Simulation summary

| compound | space group | case | functional | remark | hole mass (harmonic mean over directions) [m_e] |
|---|---|---|---|---|---|
| GeF4 | C2/c, No. 15 | - | DFT-LDA | doubtful | 4.218 |
| Na2SnMoN4 | I-4, No. 82 | - | r²SCAN-L | - | 2.023 |
| cinnabar (HgS) | P3221 | at 0.5 GPa | r²SCAN+D3(BJ) | - | 1.139 |
| K4Na2SbBi | P-6m2, No. 187 | - | DFT (PBEsol) | doubtful: the gap is so narrow that the bands may be inverted | 0.330 |